Calculated properties

With DD-RSH-CAM, we obtain for sulfur-site chlorine (ClS) in Zn4P6S18 (C2/m) (8j, frac. coords. 0.08 0.35 0.34) (remark: further charges may be stable) a transition level above valence band (+1/-1) of 2.06 eV and a transition level below conduction band (+1/-1) of 1.46 eV.
With r²SCAN, we obtain for Ta4SiC2 (Cmcm) a calculated band gap of 0.00 eV.
Calculations on hydrogen in an interstitial position (H_i) in BaB2Se4 (Cccm) with DD-RSH-CAM (remark: further charges may be stable) yield a transition level above valence band (+1/-1) of 1.61 eV and a transition level below conduction band (+1/-1) of 1.42 eV.
With r²SCAN, we obtain for a neutral gold vacancy defect (VAu) in Au2AgCa6 (Immm) (Wyckoff position 4j (0.5, 0, 0.13), Au-rich limit) a unrelaxed formation energy of 2.11 eV and a change of net moment of 0.0 μB.
Calculations on K vacancy in KF·2H2O (Pmc21) with r²SCAN+rVV10 with HSE06 band edges (remark: further charges may be stable) yield a zero phonon line (electron capture at charge 0) of 4.39 eV, a relaxation energy (electron capture at charge 0) of 1.89 eV, a mean phonon energy (electron capture at charge 0) of 201 meV, a classical barrier to nonradiative capture (electron capture at charge 0) of 0.82 eV, an emission peak if radiative (electron capture at charge 0) of 2.50 eV and an emission width at 300 K (electron capture at charge 0) of 1.45 eV.
Calculations on zirconium-site aluminum (AlZr) in CaZrS3O12 (R3c) (at the allowed chemical potentials that minimize its formation energy) with r²SCAN with HSE06 band edges yield a formation energy with Fermi level at valence band top (charge 0) of 1.79 eV and a formation energy with Fermi level at valence band top (charge -1) of 3.86 eV.
Calculations on the CdMg4S5(0 0 1) surface (I-4m2) (terminated by half a plane of Cd over S, from the bulk band edges) with HSE yield an electron affinity of 2.84 eV.
With r²SCAN, we obtain for a neutral zirconium vacancy defect (VZr) in ZrGeTe (P4/nmm) (under zirconium-rich conditions) a unrelaxed formation energy of 4.47 eV and a change of net moment of 0.0 μB.
With r²SCAN+rVV10, we obtain for the GaInMgTe4(0 0 1) surface (I-4) (terminated by half a plane of In over 2 Te, from the bulk band edges) an ionization potential of 5.26 eV.
With r²SCAN+rVV10, we obtain for the SnHgCuAgSe4(0 0 1) surface (I-4) (terminated by Ag (out of AgHg) over 2 Se) a work function of 5.65 eV.
Calculations on magnesium-site cobalt (CoMg) in MgSrSbF (P4/nmm) with r²SCAN with HSE06 band edges (remark: further charges may be stable) yield a unpaired electrons (charge 0) of 3 and a unpaired electrons (charge -1) of 2.
With r²SCAN+rVV10, we obtain for the (111) surface of inverse perovskite Ba3PbO (Pm-3m) (ending in half a plane of O over Ba3Pb) a surface energy of 0.79 J/m².
Calculations on Hf3Y4O12 (P-1) with r²SCAN with HSE06 band edges yield a p type limit above valence band of 2.00 eV and a n type limit below conduction band of 1.41 eV.
With HSE, we obtain for the TaLaBa2O6(1 1 -1) surface (C2/m) (terminated by O over 2 Ba, from the bulk band edges) an ionization potential of 4.72 eV.
Calculations on the InCa2N(0 1 0) surface (Cmcm) (terminated by In over In and, on the other side, terminated by Ca over N) with r²SCAN yield a mean surface energy of 0.95 J/m² and a mean tensile surface stress averaged over directions of 0.1 N/m.
With r²SCAN with HSE06 band edges, we obtain for oxygen-site chlorine (ClO) in cristobalite-type BPO4 a transition level above valence band (+1/-1) of 5.58 eV and a transition level below conduction band (+1/-1) of 3.94 eV.
With r²SCAN, we obtain for the (100) surface of Ba (Im-3m) (ending in half a plane of Ba over Ba) a work function of 2.33 eV. As measured, Ba (Im-3m) has a work function of 2.49 eV (average of many determinations).
With r²SCAN, we obtain for a self-trapped hole polaron in GaIn3O6 (Ia-3) a trapping energy of 0.35 eV, a level above valence band of 1.05 eV and a distortion energy of 0.70 eV.
With HSE, we obtain for the Ti2ZrPb3O9(0 1 0) surface (Pmm2) (terminated by half a plane of PbO over TiO2, PbO and ZrO2, from the bulk band edges) an electron affinity of 2.30 eV.
Calculations on the Os3Eu2B5(0 0 1) surface (C2) (terminated by Eu over B and, on the other side, terminated by B over Os) with r²SCAN yield a mean surface energy of 1.94 J/m² and a mean tensile surface stress averaged over directions of 1.6 N/m.
With r²SCAN+rVV10, we obtain for the (021) surface of MnF5 (Pnma) (ending in half a plane of F over F, 2 F, Mn, 2 F, half a plane of F and F) (remark: The electron affinity lies outside the usual range, so it may be wrong) a tensile surface stress averaged over directions of 0.2 N/m.
Calculations on sulfur-site fluorine (FS) in Sr3Te2S (I4/mmm) with r²SCAN+rVV10 with HSE06 band edges (remark: further charges may be stable) yield a unpaired electrons (charge +1) of 0.00 and a unpaired electrons (charge 0) of 1.
With r²SCAN, we obtain for the VBeLa3S7(11-20) surface (P63) (terminated by La over LaS2, from the bulk band edges) an ionization potential of 3.89 eV.
With r²SCAN+rVV10, we obtain for the GaTlTe2(1 0 0) surface (I4/mcm) (terminated by Te over TlGa) a tensile surface stress averaged over directions of 0.3 N/m.